Task: estimate the r2SCAN with half a core hole result for an O atom (neighbours Zn at 2.03 Å (which has 4 O), In at 2.15 Å (5 O), In at 2.21 Å (5 O), In at 2.28 Å (6 O); 2.7 Å from the defect) at an O vacancy (charge 0; the missing O was bonded to 1 In and 3 Zn; nearest metals Zn at 1.7 Å, Zn at 1.8 Å, Zn at 2.1 Å, In at 2.2 Å and Zn at 2.9 Å) in amorphous indium zinc oxide with an atomic In:Zn ratio of 1:5 (convolved with a 1 eV broadening function, energies calibrated on the observed peak of ZnO) (remark: not checked against measurements; a learned potential made the glass; it may ionize in a larger cell).
Answer: peak cross-section of the O K-edge absorption (1st of 3 peaks) 1.14 Mb, peak cross-section of the O K-edge absorption (2nd of 3 peaks) 0.92 Mb and peak cross-section of the O K-edge absorption (3rd of 3 peaks) 0.60 Mb